Simulation summary

- aqueous conversion of [Co(SO4)(H2O)5]⁺ (octahedral, singlet, ligand bound by 1 sulfuryl O) to [Co(SO4)(H2O)4]⁺ (octahedral, singlet, ligand bound by 2 sulfuryl O), balanced by liquid water; ligand, in any protonation state: sulfate: r²SCAN-D4/SMD//B3LYP-D4 with no outer waters (remark: not checked against measurements) ΔG° at 25 °C 4.8 kJ mol⁻¹
- aqueous conversion of [Ga(NH3)2(OH)(H2O)3]²⁺ (octahedral, singlet) to [Ga(NH3)2(OH)(H2O)]²⁺ (tetrahedral, singlet), equation balanced using liquid H2O: ωB97M-V/SMD//B3LYP-D4 with no outer waters (remark: not checked against measurements) ΔG° at 25 °C 15.8 kJ mol⁻¹
- aqueous conversion of [CoF5(OH)]³⁻ (octahedral, quintet) to [CoF5(OH)]³⁻ (octahedral, singlet): r²SCAN-D4/SMD//B3LYP-D4 with no outer waters (remark: not checked against measurements; a species may have a lower form) ΔG° at 25 °C 6.5 kJ mol⁻¹
- the aqueous conversion of [Zn(NO2)(H2O)4]⁺ (distorted octahedral, singlet, ligand bound by 2 O) to [Zn(NO2)(H2O)3]⁺ (trigonal bipyramidal, singlet, ligand bound by 2 O), balanced by liquid water; ligand, in any protonation state: nitrite: ωB97M-V/SMD//B3LYP-D4 with no outer waters (remark: not checked against measurements) ΔG° at 25 °C 10.8 kJ mol⁻¹
- aqueous conversion of [RuF(OH)4(H2O)]⁻ (octahedral, triplet) to [RuF(OH)4]⁻ (trigonal bipyramidal, singlet), equation balanced using liquid H2O: LC-ωPBE-D3(BJ)/SMD//B3LYP-D4 with no outer waters (remark: not checked against measurements) ΔG° at 25 °C 24.2 kJ mol⁻¹
- aqueous conversion of [NiCl2(OH)(H2O)3]⁻ (octahedral, triplet) to [NiCl2(OH)(H2O)]⁻ (tetrahedral, triplet), equation balanced using liquid H2O: ωB97M-V/SMD//B3LYP-D4 with no outer waters (remark: not checked against measurements) ΔG° at 25 °C 0.4 kJ mol⁻¹
- aqueous conversion of [In(NH2OH)(OH)(H2O)4]²⁺ (octahedral, singlet, ligand bound by 1 O on N, protonated at amine N) to [In(NH2OH)(OH)(H2O)4]²⁺ (octahedral, singlet, ligand bound by 1 amine N, protonated at O on N), ligand, in any protonation state: hydroxylamine: r²SCAN-D4/SMD//B3LYP-D4 with no outer waters (remark: not checked against measurements) ΔG° at 25 °C 14.1 kJ mol⁻¹
- aqueous conversion of [TeO2(OH)]⁻ (trigonal pyramidal, singlet) to [Te(OH)5]⁻ (square pyramidal, singlet), equation balanced using liquid H2O: ωB97M-V/SMD//B3LYP-D4 with no outer waters (remark: not checked against measurements) ΔG° at 25 °C 41.3 kJ mol⁻¹
- the aqueous conversion of [BiCl(OH)(H2O)4]⁺ (pentagonal pyramidal, singlet) to [BiCl(OH)(H2O)3]⁺ (square pyramidal, singlet), balanced by liquid water: ωB97M-V/SMD//B3LYP-D4 with no outer waters (remark: not checked against measurements) ΔG° at 25 °C -8.0 kJ mol⁻¹
- aqueous conversion of [CeCl(OH)(H2O)6]⁺ (dodecahedral, doublet) to [CeCl(OH)(H2O)5]⁺ (pentagonal bipyramidal, doublet), equation balanced using liquid H2O: PBE0-D3(BJ)/SMD//B3LYP-D4 with no outer waters (remark: not checked against measurements) ΔG° at 25 °C 0.3 kJ mol⁻¹
- the aqueous conversion of [Sn(C2H4NO2)(H2O)2]⁺ (seesaw, singlet, ligand bound by 1 amine N and 1 carboxyl O) to [Sn(C2H4NO2)(H2O)3]⁺ (square pyramidal, singlet, ligand bound by 1 amine N and 1 carboxyl O), balanced by liquid water; ligand, in any protonation state: glycinate: ωB97M-V/SMD//B3LYP-D4 with 12 explicit outer waters and a learned potential's vibrations (remark: not checked against measurements; unsure by about 10 kJ/mol) ΔG° at 25 °C 2.0 kJ mol⁻¹
- aqueous conversion of [Bi(NH3)(OH)(H2O)5]²⁺ (distorted pentagonal bipyramidal, singlet) to [Bi(NH3)(OH)(H2O)4]²⁺ (pentagonal pyramidal, singlet), equation balanced using liquid H2O: PBE0-D3(BJ)/SMD//B3LYP-D4 with no outer waters (remark: not checked against measurements) ΔG° at 25 °C -6.3 kJ mol⁻¹
- the aqueous conversion of [Pt(C2H7NO)(H2O)2]²⁺ (square planar, singlet, ligand bound by 1 alcohol OH and 1 amine N, protonated at coordinated alcohol O) to [Pt(C2H7NO)(H2O)3]²⁺ (square planar, singlet, ligand bound by 1 amine N, protonated at alcohol O), balanced by liquid water; ligand, in any protonation state: ethanolamine: ωB97M-V/SMD//B3LYP-D4 with no outer waters (remark: not checked against measurements) ΔG° at 25 °C 9.4 kJ mol⁻¹
- aqueous conversion of [InF(H2O)5]²⁺ (octahedral, singlet) to [InF(H2O)6]²⁺ (pentagonal bipyramidal, singlet), equation balanced using liquid H2O: LC-ωPBE-D3(BJ)/SMD//B3LYP-D4 with no outer waters (remark: not checked against measurements) ΔG° at 25 °C 28.0 kJ mol⁻¹
- the aqueous conversion of [Cu(C7H5O2)(H2O)5]⁺ (octahedral, doublet, ligand bound by 1 carboxyl O) to [Cu(C7H5O2)(H2O)4]⁺ (square pyramidal, doublet, ligand bound by 1 carboxyl O), balanced by liquid water; ligand, in any protonation state: benzoate: r²SCAN-D4/SMD//B3LYP-D4 with no outer waters (remark: not checked against measurements) ΔG° at 25 °C 1.3 kJ mol⁻¹
- aqueous conversion of [Sn(NH3)(OH)(H2O)3]⁺ (roughly square pyramidal, singlet) to [Sn(NH3)(OH)(H2O)2]⁺ (seesaw, singlet), equation balanced using liquid H2O: LC-ωPBE-D3(BJ)/SMD//B3LYP-D4 with no outer waters (remark: not checked against measurements) ΔG° at 25 °C -18.3 kJ mol⁻¹
- aqueous conversion of [Ni(NH2OH)(H2O)5]²⁺ (octahedral, triplet, ligand bound by 1 amine N, protonated at O on N) to [Ni(NH2OH)(H2O)5]²⁺ (octahedral, triplet, ligand bound by 1 O on N, protonated at amine N), ligand, in any protonation state: hydroxylamine: PBE0-D3(BJ)/SMD//B3LYP-D4 with no outer waters (remark: not checked against measurements) ΔG° at 25 °C 7.0 kJ mol⁻¹
- aqueous conversion of [In(CH4N2O)(H2O)5]³⁺ (octahedral, singlet, ligand bound by 1 carbonyl O) to [In(CH4N2O)(H2O)6]³⁺ (pentagonal bipyramidal, singlet, ligand bound by 1 carbonyl O), balanced by liquid water; ligand, in any protonation state: urea: ωB97M-V/SMD//B3LYP-D4 with no outer waters (remark: not checked against measurements) ΔG° at 25 °C 15.9 kJ mol⁻¹
- aqueous conversion of [MoO2(C2HO4)2(H2O)2] (distorted octahedral, singlet, ligand bound by 2 carboxyl O, protonated at carboxyl O ×2) to [MoO2(C2HO4)2(H2O)] (octahedral, singlet, ligand bound by 3 carboxyl O, protonated at carboxyl O ×2), balanced by liquid water; ligand, in any protonation state: oxalate: LC-ωPBE-D3(BJ)/SMD//B3LYP-D4 with no outer waters (remark: not checked against measurements) ΔG° at 25 °C -17.1 kJ mol⁻¹
- the aqueous conversion of [NbO(C3H2O4)(OH)2(H2O)]⁻ (distorted octahedral, singlet, ligand bound by 2 carboxyl O) to [NbO(C3H2O4)(OH)2]⁻ (square pyramidal, singlet, ligand bound by 2 carboxyl O), balanced by liquid water; ligand, in any protonation state: malonate: LC-ωPBE-D3(BJ)/SMD//B3LYP-D4 with no outer waters (remark: not checked against measurements) ΔG° at 25 °C 2.8 kJ mol⁻¹
- aqueous conversion of [Bi(H2O)8]³⁺ (square antiprismatic, singlet) to [Bi(H2O)7]³⁺ (capped trigonal prismatic, singlet), equation balanced using liquid H2O: r²SCAN-D4/SMD//B3LYP-D4 with no outer waters (remark: not checked against measurements) ΔG° at 25 °C 18.5 kJ mol⁻¹
- the aqueous conversion of [MoO3(C2H4NO2)(H2O)]⁻ (distorted octahedral, singlet, ligand bound by 1 amine N and 1 carboxyl O) to [MoO2(C2H4NO2)(OH)2]⁻ (octahedral, singlet, ligand bound by 1 amine N and 1 carboxyl O), balanced by liquid water; ligand, in any protonation state: glycinate: PBE0-D3(BJ)/SMD//B3LYP-D4 with no outer waters (remark: not checked against measurements) ΔG° at 25 °C 8.0 kJ mol⁻¹
- aqueous conversion of [Cu(C2F3O2)(H2O)3] (distorted tetrahedral, singlet, ligand bound by 1 carboxyl O) to [Cu(C2F3O2)(H2O)] (linear, singlet, ligand bound by 1 carboxyl O), balanced by liquid water; ligand, in any protonation state: trifluoroacetate: r²SCAN-D4/SMD//B3LYP-D4 with no outer waters (remark: not checked against measurements) ΔG° at 25 °C -8.5 kJ mol⁻¹
- aqueous conversion of [WO(C2O4)(OH)2(H2O)] (distorted octahedral, singlet, ligand bound by 2 carboxyl O) to [WO(C2O4)(OH)2] (square pyramidal, singlet, ligand bound by 2 carboxyl O), balanced by liquid water; ligand, in any protonation state: oxalate: ωB97M-V/SMD//B3LYP-D4 with no outer waters (remark: not checked against measurements) ΔG° at 25 °C 24.8 kJ mol⁻¹